Computed values

1. B-doped Σ17(410)[001] symmetric tilt grain boundary in fcc Cu, solute swapped for a Cu atom 1.1 Å from the plane of the boundary, one per 0.79 nm² of boundary area: DFT (r2SCAN) (remark: this method missed its lab check) solute trapping energy relative to an interstitial site in bulk Cu, negative if trapped -0.96 eV